First-principles data

Crystal & Space group & Case & Method & Result \\
\hline
trigonal Ti13Se10S16 & #164 & - & r2SCAN+rVV10 & E_form -1.40 eV atom⁻¹ \\
PbTa2PS2 & P-6m2 & - & r2SCAN & compression modulus 100 GPa \\
trigonal PbHfB & #164 & - & r2SCAN & magnetization M 0.00 μB/atom \\
tetragonal TiTe4 & #124 & - & r2SCAN & shear modulus G 22 GPa; elastic modulus 54 GPa \\
Ca3Ga3TaSi2O14 & P321 & - & HSE06 & magnetization M 0.00 μB/atom \\
Rb2Pd3S4 & Fmmm & (001) surface & r2SCAN & ionization potential (IP) 3.73 eV \\
BaRh2Ge2 & I4/mmm & - & r2SCAN & proportion of the equilibrium crystal habit covered by {001} faces 19 % \\
cubic Co27Mn26Ce & #221 & - & r2SCAN & compression modulus 195 GPa \\
tetragonal IrK4O5 & #79 & V_O^{×} & r2SCAN & total magnetic moment change ΔM upon vacancy formation 0.00 μ_B \\
cation-ordered orthorhombic TiZnN2(010) surface & - & - & r2SCAN+rVV10 & E_surf 2.01 J m-2 \\
tetragonal AlZn2CuSe4 & #121 & - & r2SCAN & shear modulus G 31 GPa; elastic modulus 80 GPa \\
rhombohedral Pd2Ba3(0001) surface & #148 & - & r2SCAN & workfunction 2.05 eV \\